{"compound": "monoclinic Ga6AlN7", "space_group": "C2/m", "system": "+1% biaxial (100) strain at constant perpendicular cell length", "method": "PBE", "mean distance to the nearest neighbour [Å]": 2.106, "shortest distance from Ga to its first shell of neighbours [Å]": 2.115, "longest distance from Ga to its first shell of neighbours [Å]": 2.185}
{"compound": "trigonal ordered In0.25Ga0.75Se", "space_group": "P3m1", "method": "PBE+D3(BJ)", "remark": "without LO-TO splitting", "top optical phonon [cm⁻¹]": 303}
{"compound": "VAl", "space_group": "P-6m2", "system": "+3% biaxial strain in the (0001) plane", "method": "revPBE", "volume [Å³ per atom]": 16}
{"compound": "TaTiN2", "space_group": "P-6m2", "method": "PBE", "net moment [μB per atom]": 0.2}
{"compound": "AlB2-type HfB2", "space_group": "P6/mmm", "system": "+2.4% biaxial strain in the (0001) plane, other dimensions held", "method": "LDA", "remark": "without LO-TO splitting", "top optical phonon [cm⁻¹]": 758}
{"compound": "MoW3Te8", "system": "sheet", "method": "LAK", "electron affinity [eV]": 3.7}
{"compound": "rock-salt TiN", "space_group": "Fm-3m", "method": "revPBE", "density of states within about 0.2 eV of the Fermi level [states/eV per atom]": 0.436, "mean Fermi velocity [10⁵ m/s]": 6.871, "shear modulus (Hill average) [GPa]": 182.4, "Young's modulus (Hill average) [GPa]": 445.8, "elastic constant C11 [GPa]": 555.0, "elastic constant C12 [GPa]": 123.0, "expt.": "shear modulus 173 GPa (Brillouin scattering), Young's modulus 350 GPa, C11 625 GPa (cubic), C12 165 GPa (cubic)"}
{"compound": "monoclinic ordered Ga1.5Al0.5O3", "space_group": "Cm", "system": "(010)-plane biaxial strain: -2.25%", "method": "PET-OMAD-S (machine-learned potential)", "volume [Å³ per atom]": 10}
{"compound": "tetragonal LiTaO3", "space_group": "P4/mbm", "method": "r2SCAN+rVV10", "remark": "doubtful: it includes the strain energy of another functional's geometry", "energy relative to the Pnma structure [meV/atom]": -1.28}
{"compound": "cubic In2Cu", "space_group": "Fm-3m", "system": "uniaxially strained by +1.6% along [001], zero transverse strain", "method": "LDA", "lowest optical phonon at the zone centre (negative if imaginary) [cm⁻¹]": 117.0}
{"compound": "rhombohedral Dy2Fe15Co2", "space_group": "R-3m", "method": "PBE", "volume [Å³ per atom]": 13}
{"compound": "VS2", "system": "two-dimensional crystal, -2.4% equibiaxial in-plane strain", "method": "PW91", "mean in-plane stress, positive in tension [N/m]": -2.899}